First-principles data

At the r²SCAN level, Al_In in WZ InAs (1/18 substitution) shows a substitutional energy of -0.40 eV.

At the r²SCAN level, S_O in La₅Si₃O (space group Fmmm) (1/4 substitution) (remark: doubtful: two programs disagree under PBEsol) shows a substitutional energy of 2.89 eV.

According to r²SCAN, Sn_Mg in Mg₂Pt₉Ag (space group P4/mmm) (1/8 substitution) has a substitutional energy of 1.09 eV.

At the r²SCAN+rVV10 level, Ni substituting for Si in Co2FeSi (space group Fm-3m) (1 in 8) shows a substitutional energy of 1.53 eV.

According to optB88-vdW, Ti_Cu in MgCu₂SiS₄ (space group Pmn2₁) (1/8 substitution) (remark: doubtful: it includes the strain energy of another functional's geometry) has a substitutional energy of 0.85 eV.

According to HSE, P substituting for B in Fe4CoB2Si (space group Fmmm) (1 in 8) (remark: doubtful: it includes the strain energy of another functional's geometry) has a substitutional energy of -0.13 eV.

According to r²SCAN, O_B in CrB₄ (space group Immm) (1/24 substitution) has a substitutional energy of 1.46 eV.

According to r²SCAN, Mg substituting for Ag (next to 10 Ag and 2 Al) in Ag2Al (space group P2/m) (1 in 16) has a substitutional energy of -0.32 eV.